compound; space group; functional; remark; result
Mg2Zr; C2/m; r2SCAN meta-GGA; -; "reflectivity for light of wavelength 450 nm 60 %; reflectivity for light of wavelength 550 nm 61 %; reflectivity for light of wavelength 633 nm 60 %; reflectivity for light of wavelength 650 nm 60 %"
Rb2TcI2Br4; C2/m; r²SCAN+rVV10; -; mean Tc spin magnetic moment including the spin polarization it induces 3 μB
Cs2GdTbTe4; P-3m1; r²SCAN+rVV10; -; hole effective mass in the ab plane 0.45 m₀
YPdSn2; P4/nmm; r2SCAN meta-GGA; metallic, and in good metals electrons carry most of the heat; "ratio of bulk to shear moduli (K/G) 3.04; longitudinal acoustic velocity 4.04 km s⁻¹; transverse sound velocity 1.93 km s⁻¹; Debye-averaged speed of sound 2.17 km s⁻¹; Debye temperature (Θ_D) 226 K; κ_min 0.54 W/m-K"
Ca2GaTaO6; C2/m; r2SCAN meta-GGA; -; "ratio of bulk to shear moduli (K/G) 2.01; longitudinal acoustic velocity 7.11 km s⁻¹; transverse sound velocity 3.89 km s⁻¹; Debye-averaged speed of sound 4.34 km s⁻¹; Debye temperature (Θ_D) 571 K; κ_min 1.6 W/m-K"
monoclinic barium carbonate; -; HSE06 hybrid DFT; -; "theoretical minimum direct band gap 6.41 eV; theoretical band gap with SOC 6.27 eV"
RbKSn2Bi2; P3m1; r²SCAN shifted to the HSE06 gap+SOC; -; "n_o(589 nm) 4.17; refractive index n_c at 589 nm 3.02"
VRhGa2; Fm-3m; r2SCAN meta-GGA; -; "C_abs/V of a small sphere in water (400–700 nm) 15 μm²/μm³; C_abs/V of a small sphere in water (700–1350 nm) 9.9 μm²/μm³"
Cs2HfO3; Cmcm; r²SCAN+SOC; -; "valence-band spin splitting 0.00 meV; α (VB spin splitting) 0.00 eV Å; spin splitting of the conduction band 0.00 meV; CB spin-splitting coefficient α 0.00 eV Å"
Ba2CeInSe5; Cmc21; r²SCAN+rVV10; -; "avg. Bader vol. (Ba) 27.3 Å3; avg. Bader vol. (Ce) 21.3 Å3; avg. Bader vol. (In) 20.2 Å3; avg. Bader vol. (Se) 35.9 Å3"
MoCrSi4; C2/m; r2SCAN meta-GGA; -; "4d-projected local density of states at the Fermi level per eV per molybdenum atom 0.13; 3d-projected local density of states at the Fermi level per eV per chromium atom 0.18; 3p-projected local density of states at the Fermi level per eV per silicon atom 0.024"
RhSbSe; Pca2_1; r2SCAN meta-GGA; -; "elastic modulus c44 63.3 GPa; elastic modulus c55 62.3 GPa; elastic modulus c66 64.2 GPa"